Simulation summary

Mo [Im-3m, no. 229], Mo vacancy at the 1/2⟨111⟩ 71° mixed dislocation, Burgers vector 1/2⟨111⟩, line along ⟨111⟩, glide plane (110), one defect per 8.1 Å of line / DFT-PBEsol / distance from the dislocation core center to the most stable site: 1.0 Å
gas-phase reaction BH3 → BH + H2 / ωB97M(2)//ωB97M-V (remark: not checked against measurements) / one-step enthalpy of the transition state relative to the reactants at 298 K: 362.4 kJ mol⁻¹
solid BF3, molecular crystal, space group P-1, 8 formula units per primitive cell / rev-vdW-DF2 (remark: this method missed its lab check on differences between like compounds; melting and decomposition are ignored; this functional's sublimation energies depend on the pseudopotentials) / log10 VP (Pa, -200 °C): -5.0 / log10 VP (Pa, -150 °C): 2.3 / log10 VP (Pa, -100 °C): 5.3 / log10 VP (Pa, 25 °C): 8.3 / sublimation temperature T_sub at a vapour pressure of 1 mmHg: 121 K
amorphous indium gallium zinc oxide with an atomic ratio of In:Ga:Zn = 1:3:2, O atom (bonded to 1 In, 2 Ga and 1 Zn; 3.95 Å from the defect) at interstitial H (charge -1; as a hydroxyl; nearest metals Zn at 2.4 Å, In at 2.7 Å, In at 2.8 Å, Ga at 2.8 Å and Ga at 3.0 Å) / HSE06 on r2SCAN geometries (remark: such values missed their lab check; a learned potential made the glass; it may ionize in a larger cell; metals trap two of the electrons, and in HSE06 such forms are almost never as stable as charge +1) / C_Q(¹⁷O): -2.26 MHz
the gas-phase dissociative ionization e⁻ + SiOCl2 → SiCl2 + O⁺ + 2 e⁻ / CCSD(T)//ωB97X-D3(BJ) (remark: not checked against measurements) / minimum energy thermochemically required for the reaction at 0 K: 18.96 eV
methylated a-SiO₂ slab modeling SiOCH, bearing 2.8 Si-CH₃ groups and 1.4 OH groups per nm², Mo(CO)6 adsorbed, 1.45 nm² cell, gas at 10 Pa / transition-state theory on rev-vdW-DF2//r2SCAN+rVV10 (remark: not checked against measurements; one patch of a glass that a learned potential made; the slab may have a lower form) / log10 of the equilibrium fractional coverage by the intact molecule at 250 °C, ignoring reactions: -9.0
clean cobalt (0001) surface, inhibitor layer of (dimethylamino)trimethylsilane (bound by SiMe3(NMe2) → SiC5H14N* + ½ H2), 1.47 nm² cell / r2SCAN+rVV10 (remark: this method missed its lab check on layers' densities and losses) / saturation coverage, until sites run out or further molecules gain over 0.5 eV less than the first: 2.0 molecules per nm²
In2/MoS₂ monolayer, freestanding, with 1 in 16 top S atoms vacant, lowest form found, unreacted with the surface / r2SCAN+rVV10 (remark: this method missed its lab check; each separated part has a vacancy of its own; the flat form isn't level) / energy gain per atom on clustering of isolated adatoms (positive if clustering is favorable): -0.16 eV / E_(N−1) + E1 − EN (adsorbed clusters and isolated adatom): -0.33 eV